Calculated properties

* Li2HgAl2S5 [C2, monoclinic], P_S defect: r2SCAN, against HSE06's band edges EC − ED 2.31 eV, acceptor ionization energy 1.18 eV, depth of the defect's deepest level from the nearer band edge 1.18 eV, acceptor PL peak energy 1.72 eV, classical capture barrier 1.65 eV
* SiTe2 [I213, cubic], H_i defect: r2SCAN+rVV10, against HSE06's band edges EC − ED 1.16 eV, acceptor ionization energy 0.93 eV, depth of the defect's deepest level from the nearer band edge 0.93 eV, E_f(H_i⁺, EF = E_VBM) 0.83 eV
* LiCaAs [Pnma], interstitial H: r2SCAN+rVV10, against HSE06's band edges EC − ED 1.34 eV, acceptor ionization energy 0.46 eV, depth of the defect's deepest level from the nearer band edge 0.46 eV, E_f(H_i⁺, EF = E_VBM) 1.08 eV
* KAgSnTe2 [Pnma], interstitial H: r2SCAN+rVV10, against HSE06's band edges EC − ED 0.79 eV, acceptor ionization energy 0.65 eV, depth of the defect's deepest level from the nearer band edge 0.65 eV, E_f(H_i⁺, EF = E_VBM) 0.95 eV
* Tl4PbU3O12 [Im-3m], N on O's site: r2SCAN, against HSE06's band edges EC − ED 1.97 eV, acceptor transition level of the dopant relative to the valence-band maximum 1.24 eV, depth of the defect's deepest level from the nearer band edge 1.24 eV
* SiSe2 [I-42d, tetragonal], As_Se defect: r2SCAN, against HSE06's band edges EC − ED 2.50 eV, acceptor ionization energy 2.17 eV, depth of the defect's deepest level from the nearer band edge 1.10 eV, acceptor PL peak energy 1.78 eV, classical capture barrier 1.99 eV
* ZnAl(PO4)F2 [Pna21, orthorhombic], Ru_i defect: r2SCAN, against HSE06's band edges EC − ED 2.81 eV, acceptor ionization energy 5.23 eV, depth of the defect's deepest level from the nearer band edge 3.15 eV
* HgZn2BeTe4 [P-4m2, tetragonal], H_i defect: r2SCAN+rVV10, against HSE06's band edges EC − ED 1.11 eV, acceptor ionization energy 0.66 eV, depth of the defect's deepest level from the nearer band edge 0.66 eV, E_f(H_i⁺, EF = E_VBM) 1.23 eV